beta-GaAlO3, +3.6% (010) biaxial strain, out-of-plane dimension fixed by MACE-MPA-0+D3(BJ) (machine-learned potential) => minimum optical phonon frequency ω_min at the Γ point (imaginary modes negative) 115.0 cm-1
Cd2Zn2S3Se (P3m1) by RPBE => minimum optical phonon frequency ω_min at the Γ point (imaginary modes negative) 23.83 cm-1